MgO (halite structure), (111) film clamped to the lattice of TiN, space group Fm-3m / PBEsol (remark: not checked against measurements; functionals give different space groups) / lowest Γ-point optical phonon frequency (16-atom cell, no LO-TO splitting): 275 cm-1 / highest Γ-point optical phonon frequency (16-atom cell, without LO-TO splitting): 562 cm-1